hexagonal BaNa<sub>9</sub> intermetallic in P-6m2, No. 187, (11-20) facet, 7.8 Å thick layer | WC | DOS within ~0.2 eV of E<sub>F</sub> 0.549 states/eV per atom
Fe2P-type Pd<sub>2</sub>Ge | DFT (r2SCAN) | DOS within ~0.2 eV of E<sub>F</sub> 0.206 states/eV per atom
GdCuAl3 in I4mm, (100) surface, 8.3 Å film | DFT (PBEsol) | DOS within ~0.2 eV of E<sub>F</sub> 0.640 states/eV per atom | electron spin polarization in an energy window around E<sub>F</sub> -19.90 % | maximum local spin moment 6.842 μ_B
titanium, (0001)-oriented film, thickness ~12 Å, Ta replacing the outermost Ti atoms | vdW-DF-cx | DOS within ~0.2 eV of E<sub>F</sub> 1.635 states/eV per atom
cubic elemental sodium in Pm-3n, No. 223 | DFT (r2SCAN) | DOS within ~0.2 eV of E<sub>F</sub> 0.451 states/eV per atom
RuIr, (110) film, about 8 Å thick ({100} on the underlying cubic axes), with Ni for the outermost Ir | DFT (PBEsol) | DOS within ~0.2 eV of E<sub>F</sub> 1.438 states/eV per atom
NaCl-type chromium(II) telluride (001), 14.3 Å thick layer | DFT (PBE) | DOS within ~0.2 eV of E<sub>F</sub> 0.521 states/eV per atom | electron spin polarization in an energy window around E<sub>F</sub> 98.76 % | maximum local spin moment 3.792 μ_B
trigonal tantalum molybdenum nitride (TaMoN<sub>2</sub>) in P-3m1, No. 164 | DFT (PBEsol) | DOS within ~0.2 eV of E<sub>F</sub> 0.383 states/eV per atom | average v<sub>F</sub> 6.291 10⁵ m/s | polycrystalline shear modulus in the Voigt-Reuss-Hill approximation 229.6 GPa | Young's modulus (Voigt–Reuss–Hill average) 569.4 GPa | stiffness matrix element C11 582.9 GPa | stiffness matrix element C12 245.6 GPa
PtAl in P4/mmm, (110) surface, 9.0 Å film | DFT (LDA) | DOS within ~0.2 eV of E<sub>F</sub> 0.321 states/eV per atom
hexagonal tantalum niobium carbide (Ta<sub>2</sub>NbC<sub>3</sub>) in P-62m, No. 189 | DFT (r2SCAN) | DOS within ~0.2 eV of E<sub>F</sub> 0.515 states/eV per atom
tetragonal cobalt nickel silicide (CoNiSi<sub>4</sub>) in P4/mmm, No. 123, (101) facet, 9.2 Å thick layer | DFT (PBE) | DOS within ~0.2 eV of E<sub>F</sub> 0.219 states/eV per atom
trigonal C1 Ge1 Pb1 Sn1 in P3m1, No. 156 | DFT (r2SCAN) | DOS within ~0.2 eV of E<sub>F</sub> 0.211 states/eV per atom | average v<sub>F</sub> 3.867 10⁵ m/s